{"formula": "Y2RuNi", "sg": "P4/mmm", "xc": "r²SCAN", "phonon-limited resistivity at 300 K [μΩ cm]": 9}
{"formula": "Zn2SnO4", "sg": "Imma", "xc": "GGA-PBEsol", "volume [Å³/atom]": 12}
{"formula": "Ti4IrPt3Ge4", "sg": "P-43m", "xc": "r²SCAN", "density of states within about 0.4 eV of the Fermi level [states/eV per atom]": 0.674, "shear modulus (Hill average) [GPa]": 54.14, "Young's modulus (Hill average) [GPa]": 146.8, "highest zone-centre vibration of the computed cell [cm⁻¹]": 289.4, "energy of mixing from TiPtGe and TiIrGe in the F-43m structure [meV/atom]": -4.318, "Poisson's ratio (Hill average)": 0.356}
{"formula": "ordered W1.5Mo0.5Ru", "sg": "P4/mmm", "xc": "r²SCAN", "formation energy [eV/atom]": 0.2}
{"formula": "TiMo2", "sg": "Fd-3m", "xc": "r²SCAN", "electron-phonon coupling constant λ": 0.292, "electrons' mean free path at 300 K [nm]": 9.866}
{"formula": "CrCu2Pd", "sg": "P4/mmm", "xc": "MACE-MPA-0 (machine-learned potential)", "remark": "without LO-TO splitting", "highest zone-center phonon frequency [cm-1]": 233}
{"formula": "LiCuF2", "sg": "R-3m", "xc": "r²SCAN", "formation energy [eV/atom]": -2.3}
{"formula": "Mg2YBiO6", "sg": "R3", "xc": "GGA-PBEsol", "volume [Å³/atom]": 12}